{"compound": "AgAlZn", "space_group": "#187", "method": "vdW-DF3-opt2", "remark": "doubtful", "mean magnitude of the group velocity on the Fermi surface [10⁵ m/s]": 8.975}
{"compound": "AgLaNaY", "space_group": "#99", "method": "HSE", "remark": "doubtful", "mean magnitude of the group velocity on the Fermi surface [10⁵ m/s]": 2.759}
{"compound": "CuInSn2", "space_group": "#123", "system": "on the lattice of Ag2CuIn", "method": "vdW-DF-cx", "remark": "doubtful", "mean magnitude of the group velocity on the Fermi surface [10⁵ m/s]": 11.45}
{"compound": "β-zirconium monosilicide", "space_group": "#63", "system": "+3% biaxial strain in the (010) plane", "method": "r²SCAN", "remark": "doubtful", "mean magnitude of the group velocity on the Fermi surface [10⁵ m/s]": 4.061}
{"compound": "BaPdSrZn", "space_group": "#160", "method": "LDA", "remark": "doubtful", "mean magnitude of the group velocity on the Fermi surface [10⁵ m/s]": 3.323}
{"compound": "Ag2GeSn", "space_group": "#123", "method": "HISS", "remark": "doubtful", "mean magnitude of the group velocity on the Fermi surface [10⁵ m/s]": 12.06}
{"compound": "AuInNiPd", "space_group": "#47", "system": "-3% biaxial strain in the (001) plane, other dimensions held", "method": "AM05", "remark": "doubtful", "mean magnitude of the group velocity on the Fermi surface [10⁵ m/s]": 4.383}
{"compound": "AgGa3", "space_group": "#123", "method": "SG4", "remark": "doubtful", "mean magnitude of the group velocity on the Fermi surface [10⁵ m/s]": 10.22}
{"compound": "Al3Ga", "space_group": "#65", "method": "SCAN+rVV10", "remark": "doubtful", "mean magnitude of the group velocity on the Fermi surface [10⁵ m/s]": 12.24}
{"compound": "WZn2Ag", "space_group": "P4/mmm", "method": "AM05", "remark": "doubtful", "mean magnitude of the group velocity on the Fermi surface [10⁵ m/s]": 7.808}
{"compound": "SrLiCu2", "space_group": "R-3m", "method": "LDA+SOC", "mean magnitude of the group velocity on the Fermi surface [10⁵ m/s]": 5.809}
{"compound": "MgMoRh2", "space_group": "#123", "method": "TM", "remark": "doubtful", "mean magnitude of the group velocity on the Fermi surface [10⁵ m/s]": 4.909}
{"compound": "AgGaNi2", "space_group": "#123", "method": "LDA", "remark": "doubtful", "mean magnitude of the group velocity on the Fermi surface [10⁵ m/s]": 3.476}
{"compound": "Ba3Ca", "space_group": "#225", "system": "on the lattice of Ba3Sr", "method": "GGA-PBEsol", "remark": "doubtful", "mean magnitude of the group velocity on the Fermi surface [10⁵ m/s]": 1.976}
{"compound": "Cu2MgZn", "space_group": "#123", "method": "TM", "remark": "doubtful", "mean magnitude of the group velocity on the Fermi surface [10⁵ m/s]": 11.58}
{"compound": "cubic titanium carbide", "method": "GGA-PBEsol", "remark": "doubtful", "mean magnitude of the group velocity on the Fermi surface [10⁵ m/s]": 5.608}
{"compound": "VZn", "space_group": "#11", "method": "GGA-PBEsol", "remark": "doubtful", "mean magnitude of the group velocity on the Fermi surface [10⁵ m/s]": 2.218}
{"compound": "AgNi2Zn", "space_group": "#225", "system": "at 16 GPa", "method": "WC", "remark": "doubtful", "mean magnitude of the group velocity on the Fermi surface [10⁵ m/s]": 5.860}
{"compound": "GaInLaSn", "space_group": "#47", "method": "LDA", "remark": "doubtful", "mean magnitude of the group velocity on the Fermi surface [10⁵ m/s]": 5.936}
{"compound": "ZnNbPt2", "space_group": "P4/mmm", "method": "LDA", "remark": "doubtful", "mean magnitude of the group velocity on the Fermi surface [10⁵ m/s]": 6.159}
{"compound": "LaLuO2", "space_group": "#166", "method": "r²SCAN", "remark": "doubtful", "mean magnitude of the group velocity on the Fermi surface [10⁵ m/s]": 4.704}
{"compound": "BCa2Ir", "space_group": "#160", "method": "LDA (VWN)", "remark": "doubtful", "mean magnitude of the group velocity on the Fermi surface [10⁵ m/s]": 3.541}
{"compound": "Au2MgSn", "space_group": "#123", "method": "rev-vdW-DF2", "remark": "doubtful", "mean magnitude of the group velocity on the Fermi surface [10⁵ m/s]": 11.35}
{"compound": "AsHf", "space_group": "#160", "method": "LAK", "remark": "doubtful", "mean magnitude of the group velocity on the Fermi surface [10⁵ m/s]": 3.570}